Computed values

| Formula | Space group | Functional | Remark | Formation enthalpy [eV atom⁻¹] | measured |
|---|---|---|---|---|---|
| PbSbO2Cl | Cmcm | LDA | - | -1.42 | - |
| Gd3CsNa2S6 | No. 12 | HSE06 | - | -1.94 | - |
| BN | No. 216 | vdW-DF-cx | doubtful: it includes the strain energy of another functional's geometry | -1.38 | formation enthalpy -266.1 kJ/mol (cubic (c-BN), 298 K) |
| K2NaLuF6 | No. 87 | SevenNet-l3i5 (machine-learned potential) | - | -3.42 | - |
| PSeBr | No. 160 | r²SCAN+D3(BJ) | - | -0.17 | - |
| RuFeO3 | Amm2 | HSE06 | not the ground state; doubtful: it includes the strain energy of another functional's geometry | -1.19 | - |
| MgTlO6I | P312 | LDA | - | -1.32 | - |
| K2PdS2 | No. 36 | r²SCAN+D3(BJ)-ATM | doubtful: it includes the strain energy of another functional's geometry | -1.12 | - |